Q: What does PBEsol on HSE06 geometries give for a Ni atom occupying a Ti lattice site in anatase titanium dioxide (charge -2, spin 1, about D2d symmetry, nucleus: Ti with 6 O at 1.83 to 2.00 Å, 3.74 Å from the atom with the most spin, mean of 4 alike) (remark: hardly checked against measurements for such a metal)?
A: The isotropic part of the ⁴⁷Ti hyperfine tensor is -0.45 MHz and the dipolar hyperfine constant T for ⁴⁷Ti (A∥ = a$_{iso}$ + 2T) is -0.30 MHz.

Task: estimate the r2SCAN result for Mg on Ga's site next to Sn on Ga's site in zinc-blende GaAs (space group F-43m) (charge 0, atom: As with 2 Ga at 2.43 Å, 1 Mg at 2.55 Å and 1 Sn at 2.57 Å, 2.6 Å from the defect).
Answer: ground-state Bader charge of As -0.90 e and defect-induced change in the Bader charge on arsenic -0.23 e

Task: estimate the harmonic transition-state theory on rev-vdW-DF2 result for the reaction SiH3Cl* → SiH2Cl* + H* on Si-terminated NiSi2(111) precovered with 9.5 Cl per nm² (1.15 nm² cell) (remark: this method missed its lab check on clean surfaces' barriers; the surface itself rearranges; the layer rearranges into a higher form than its reference, and a lower one may exist).
Answer: log10 of the forward rate constant in s⁻¹ at 200 °C -7.5, log10 of the forward rate constant in s⁻¹ at 300 °C -4.2, log10 of the forward rate constant in s⁻¹ at 400 °C -1.9, log10 of the reverse rate coefficient in s⁻¹ per surface site at 300 °C, for unit coverages of the reacting species 4.1 and log10 γ (reaction probability per gas-phase collision with the surface, no blocking by the layer, 300 °C) -17.0

Q: What does binary-encounter-Bethe (BEB) theory on G0W0 levels//ωB97X-D3(BJ) give for gaseous SeOF3 (name: trifluorooxoselenium) (remark: not checked against measurements)?
A: The total cross section for ionization by electron impact at 15 eV is 0.170 Å², the total cross section for ionization by electron impact at 20 eV is 1.25 Å², the total cross section for ionization by electron impact at 30 eV is 3.72 Å², the total cross section for ionization by electron impact at 50 eV is 6.43 Å², the total cross section for ionization by electron impact at 70 eV is 7.55 Å² and the total cross section for ionization by electron impact at 100 eV is 8.03 Å².

Task: estimate the rev-vdW-DF2 result for the band of the bend of OH bonded to two Al (the higher in wavenumber of 2 such; 2 modes per cell) at the reacting site after the step O-H* + HfBr4 → O-HfBr3* + HBr on hydroxylated α-Al2O3(0001), with 15.3 bridging OH per nm² (1.4 nm² cell) (remark: such values missed their lab check in r2SCAN+rVV10; the product may have lower forms).
Answer: intensity-weighted centroid of the harmonic frequencies 924 1/cm

Task: estimate the r²SCAN+rVV10 result for EtOH adsorbed on fluorinated MgO(111), with 13.1 bridging F per nm² (coverage 1.09 per nm², intact) (remark: not checked against measurements).
Answer: binding energy to the surface (negative if bound) -0.26 eV

Task: estimate the HISS + one-dimensional multiphonon theory with HSE06 coupling result for O on N's site in wurtzite AlN (space group P63mc) (net spin 0 μB at charge +1 and 1 μB at charge 0) (remark: one charge is never the lowest (negative U); from an extrapolated curve; near or past the s-wave limit, so it only shows fast capture; such values missed their lab check badly, and real capture can be far faster).
Answer: electron capture cross-section σ$_n$ at 300 K via direct multiphonon emission, defect charge q = +1 before capture 1.2e-13 cm²

Task: estimate the r²SCAN on r²SCAN+rVV10 geometries result for a C atom (in CH3; bonded to 3 H, and to 3 Cu of the surface; one of 2 alike) of the adsorbed product of the step AlMe2* → AlMe* + Me* (earlier: AlMe3 monomer dissociates at its bond to Me) on adsorbate-free Cu (111) facet (coverage 1.14 per nm²) (remark: the product may have lower forms).
Answer: Bader charge on C in the ground state -0.38 e, atoms-in-molecules (AIM) charge on C with the core vacancy present and its charge counted -1.20 e and gain in QTAIM electron population of the adsorbate due to the core hole (exaggerates the charge transfer) 0.67

Q: What does HSE06 give for a Cr interstitial in gamma-indium monoselenide?
A: The d$_{min}$(Cr–Se), q = +2 is 2.67 angstrom and the d$_{min}$(Cr–Se), q = +1 is 2.75 angstrom.

Q: What does r²SCAN ΔSCF on r²SCAN+rVV10 geometries give for a surface Hf atom (bonded to 6 F, and to N of the adsorbate; 0.2 Å below the adsorbate-free surface's top heavy atom) beside intact adsorbed HfCp(NMe2)3 on fluorinated monoclinic HfO2(-111), with 18.3 F per nm² (coverage 0.76 per nm²) (remark: its lab check passed, but had no case like this; the surface is metastable, as it has a lower form; a bond of the surface opens; less sure for a transition metal in a compound)?
A: The Hf 4f7/2 XPS shift due to initial-state effects, measured from the substrate's own peak is 1.04 eV.

Q: What does binary-encounter-Bethe (BEB) theory on G0W0 levels//ωB97X-D3(BJ) give for gaseous IrI2 (name: iridium diiodide) (remark: not checked against measurements)?
A: The total cross section for ionization by electron impact at 70 eV is 17.1 Å², the total cross section for ionization by electron impact at 100 eV is 15.9 Å², the total cross section for ionization by electron impact at 200 eV is 11.9 Å², the total cross section for ionization by electron impact at 500 eV is 6.71 Å² and the total cross section for ionization by electron impact at 1000 eV is 4.00 Å².

Q: What does r2SCAN give for the substitutional-interstitial Ti-H pair (Ti on the Ru site) in ruthenium (space group P6$_3$/mmc) (96-site supercell, 3.29 Å apart, sharing 3 host neighbours, H beside 6 Ru) (remark: not checked against measurements)?
A: The E$_b$ (positive if bound) is 0.054 eV.

Q: What does B3LYP-D4/C-PCM give for the wet-etch step in which H$_3$PO$_4$ in water breaks the Zn-Se bond of the ZnSe cluster model Zn(OH)(H$_2$O)$_2$-SeH (3 further explicit waters, etchant at 1 mol/L, a path on which the metal first binds the new group) (remark: this method missed its lab check; the metal has fewer neighbors than in many solids, so may react far more easily than its film; the metal may hold too few waters; ωB97M-V's barriers on metals are below measured ones)?
A: The ΔG at 25 °C from the lower to the upper of the two points defining the ωB97M-V barrier is 61.2 kJ mol⁻¹.

Task: estimate the r2SCAN result for an O atom (bonded to 4 In; 3.41 Å from the defect) at an O vacancy with one H 2.6 Å away (charge -1; as H on metal; the missing O was bonded to 3 In; the metals nearest to the vacant site are In at 1.6 Å, In at 2.2 Å, In at 2.5 Å, In at 2.8 Å and Ga at 3.0 Å) in amorphous In-Ga oxide (In:Ga = 3:1) (remark: such values missed their lab check; a learned potential made the glass; it may ionize in a larger cell; metals trap two of the electrons, and in HSE06 such forms are almost never as stable as charge +1).
Answer: ¹⁷O quadrupolar coupling constant C_Q -1.51 MHz and EFG asymmetry parameter η 0.67

Task: estimate the PBEsol ΔSCF on r²SCAN geometries result for a Ti atom (bonded to 5 N at 1.98 to 2.17 Å and 1 F at 2.03 Å; bonded to the added F; in the electrode's outer plane) at interstitial F (1.7 Å into the amorphous HfO2 from the electrode's outer plane) in a stack of amorphous HfO$_2$ film with TiN(001) top and bottom electrodes (remark: atoms' shifts narrowly missed their lab check; one small model of the interface; the stack has a lower, rebuilt form; includes a wider rearrangement of the stack; atoms move off their sites).
Answer: XPS binding-energy shift of Ti 2p from the same atom's defect-free value -0.08 eV, contribution of initial-state effects to the titanium 2p XPS shift compared with the same atom without the defect -0.13 eV and final-state (screening) contribution to the Ti 2p binding energy shift relative to the same atom in the defect-free structure 0.05 eV

Task: estimate the ωB97M-V/C-PCM//B3LYP-D4 result for the aqueous cleavage of the Si-P bond of Si(OH)3-PH2 (a cluster model of phosphorus-doped silicon) by F⁻ (3 further explicit waters, etchant at 1 mol/L, associative path) (remark: this method missed its lab check; the change with temperature is unreliable).
Answer: log10 of the reaction rate per bond in 1/s from the Eyring equation at 80 °C with 1 M etchant 6.0

Task: estimate the PBEsol at r²SCAN's lattice result for Si on the C site adjacent to a Ti atom occupying a Si lattice site in 4H-silicon carbide (4H polytype, charge +3, Cs symmetry) (remark: the ground state's spin is unsure).
Answer: average Si–C bond length over 3 bonds to the defect Si 1.855 angstrom

Q: What does r2SCAN give for an O atom (bonded to 1 In and 2 Ga; 2.38 Å from the defect) at an O vacancy holding one H (charge -1; as H on metal; the missing O was bonded to 3 Ga; nearest metals Ga at 1.6 Å, Ga at 1.8 Å, Ga at 2.5 Å, Ga at 3.4 Å and Ga at 3.6 Å) in amorphous In-Ga oxide (In:Ga = 1:5) (remark: such values missed their lab check; a learned potential made the glass; metals trap two of the electrons, and in HSE06 such forms are almost never as stable as charge +1; the sign means little, as η is near 1)?
A: The ¹⁷O quadrupolar coupling constant C_Q is 4.63 MHz and the EFG asymmetry parameter η is 0.91.

Task: estimate the HSE06 result for P on Si's site next to P on Si's site in HfSiO4 (space group I41/amd) (charge -1, spin 1/2, about C1 symmetry, nucleus: O with 1 P at 1.74 Å and 2 Hf at 2.15 to 2.24 Å, 1.74 Å from the atom with the most spin) (remark: this charge is never the stable one).
Answer: l = 1 component of the spin population in the atom's PAW sphere 0.045 electrons

Q: What does r²SCAN-D4/SMD//B3LYP-D4 give for the aqueous cleavage of the Si-N bond of Si(NHSiH3)F2-NHSiH3 (a cluster model of silicon nitride) by OH⁻ with N(CH3)4⁺ (3 further explicit waters, etchant at 1 mol/L, its parts already together, associative path) (remark: this method missed its lab check)?
A: The free energy of the pre-reaction complex with respect to the isolated reactants at 25 °C is 17.8 kJ mol⁻¹, the ΔG for forming the first intermediate, an adduct, from the separate reactants at 25 °C is -52.0 kJ mol⁻¹, the Gibbs free energy of the second transition state (H transfer) relative to the separated reactants at 25 °C is -11.4 kJ mol⁻¹, the ΔG of the second intermediate vs. separated reactants (adduct, 25 °C) is -10.6 kJ mol⁻¹ and the G(product complex) − G(separated reactants) at 25 °C is -79.0 kJ mol⁻¹.

Task: estimate the r2SCAN result for a P atom occupying an O lattice site in alpha-gallium oxide (charge +5, P relaxed off the site, like an interstitial beside a vacancy).
Answer: distance of the phosphorus atom from its nominal lattice position 1.36 angstrom

Task: estimate the HSE06 result for a Pt interstitial in HZO (space group P$\bar{1}$) (an ordered alloy).
Answer: d$_{min}$(Pt–O), q = +4 1.97 angstrom, d$_{min}$(Pt–O), q = +2 1.99 angstrom, d$_{min}$(Pt–O), q = 0 1.98 angstrom and d$_{min}$(Pt–O), q = -2 2.17 angstrom

Task: estimate the rev-vdW-DF2 result for atomic nitrogen adsorbed as a layer on Al-terminated Ni$_2$Al$_3$(10$\bar{1}$1) (1.21 nm² cell) (remark: not checked against measurements; lies above a mixture of thinner and denser layers in rev-vdW-DF2).
Answer: E$_f$ per adsorbate at 6.6 nm⁻² (average, referenced to N$_2$(g)) -1.63 eV and E$_f$ per adsorbate at 8.3 nm⁻² (average, referenced to N$_2$(g)) -1.50 eV

Task: estimate the LAK on r²SCAN geometries result for hexagonal GaN (P63mc) with Ti substituting for 6.25% of the Ga atoms (2.7×10²¹ cm⁻³) (periodic array of neutral dopants, at the undoped r2SCAN lattice, site symmetry m, no spin-orbit coupling) (remark: the same calculation in HSE06 missed its lab check; another form is close in energy, and other methods may prefer it; the band is ill-defined, so it's taken as rigid; dopant states pin the Fermi level, so the carrier count is an estimate).
Answer: Fermi energy E$_F$ above the valence-band maximum (VBM) 3.371 eV and blue shift of the absorption edge 0.715 eV